Computed values

| Compound | Symmetry | Case | Functional | Remark | Conduction-band effective mass [m_0] | measured |
|---|---|---|---|---|---|---|
| ordered In0.75Ga0.25S | No. 8 | +2% biaxial strain parallel to (100) | rev-vdW-DF2 | - | 0.09 | - |
| Ba5OSb2Te | No. 123 | at the lattice parameters of Ba5Sb2OSe | MVS | - | 0.28 | - |
| BaSnZrTiO6 | P4mm | - | r2SCAN | doubtful | 0.88 | - |
| O4TaY | No. 36 | +3% axial strain in the [001] direction | r2SCAN | - | 1.49 | - |
| Al4InN7Sc2 | No. 160 | -2% biaxial strain parallel to (0001) | r2SCAN | - | 0.48 | - |
| tetragonal scheelite BiO4V | - | +0.8% biaxial strain parallel to (001) | PBEsol | - | 1.07 | - |
| Al3AsInP2Sb | No. 8 | +2% biaxial strain parallel to (100) | PBEsol | - | 0.12 | - |
| Na2SrBe2F8 | R-3m | +3.6% shear strain between [11-20] and [1-100] | r2SCAN+rVV10 | - | 0.56 | - |
| Lu2O5Pb2 | No. 123 | at the lattice parameters of Ba2Lu2O5 | PBEsol | - | 0.25 | - |
| R-Nb2O5 | C2/m | -2% biaxial strain in the (010) plane | LAK | - | 0.62 | unstrained Nb2O5 (phase not stated): electron mass = 3 m_e (density-of-states) |
| Y6WS12 | R-3 | -2.4% biaxial strain in the (0001) plane, other dimensions held | PBEsol | - | 0.59 | - |
| defect chalcopyrite Ga2HgSe4 | No. 82 | +2% axial strain in the [001] direction | AM05 | - | 0.11 | - |
| GaIn7S4Se4 | No. 156 | +3% biaxial strain parallel to (0001) | r2SCAN+D3(BJ) | - | 0.15 | - |
| In2Al3AsSb4 | Cm | - | r2SCAN | - | 0.08 | - |
| C2N2Se2Sn | No. 2 | at p = 1 GPa | r2SCAN+rVV10 | - | 1.23 | - |
| Cu2GeS2Se2Zn | No. 1 | - | r2SCAN | - | 0.12 | - |
| BiGeI6Tl | No. 149 | at the lattice parameters of CsGeBiI6 | PBEsol | - | 0.32 | - |
| PtS8Zr3 | No. 164 | - | r2SCAN+D3(BJ) | - | 0.65 | - |
| perovskite BiO3Sr | - | +3% biaxial strain parallel to (010) | r2SCAN | - | 0.37 | - |
| Cl4CuGa | No. 82 | - | WC | - | 0.57 | - |
| F4P | No. 1 | - | rev-vdW-DF2 | - | 1.21 | - |
| Cl3GeRb | No. 148 | - | PBEsol+D3 | - | 1.28 | - |
| BiIn2LaO6 | No. 31 | - | PBEsol | - | 1.00 | - |
| C6H11AuCl2S3 | No. 19 | +2% axial strain in the [001] direction | HSE06+D3 | - | 2.34 | - |